Calculated properties

r2SCAN+D3(BJ) predicts that 1T-SiTe2 (P-3m1) has a lattice constant a of 3.779 Å, a lattice constant c of 6.733 Å, a density of 5.649 g/cm³, a mean distance to the nearest neighbour of 2.709 Å, a shortest distance from Si to its first shell of neighbours of 2.709 Å and a longest distance from Si to its first shell of neighbours of 2.709 Å. When SiTe2 (CdI2 type, P-3m1) is measured, the density is 4.39 g/cm³ (pycnometry).
PET-MAD-S 1.6 (machine-learned potential) predicts that MoCr₅AlGa (Pmm2, orthorhombic) ((001) biaxial strain, ε = +1.2%) has a volume of 13 Å³/atom.